Simulation summary

## dangling bond on a Si atom bound to one other Si and two O atoms in the vicinity of the SiO$_{2}$ interface on (110) Si$_{0.75}$Ge$_{0.25}$ pseudomorphic to Si, 1.4 Å into the amorphous SiO2 from interface 1, total charge -1, reaction: Si-H + H in a bond of the channel → bare Si + H2
HSE06 results
remark: one path at one site in one model; the bonds that change differ from those named; this method missed its lab check
energy of the initial state relative to the neutral dangling bond alone, H2 in the gas and an electron at the conduction edge of Si0.75Ge0.25: -0.61 eV
energy of the transition state relative to the neutral dangling bond alone, H2 in the gas and an electron at the conduction edge of Si0.75Ge0.25: 1.55 eV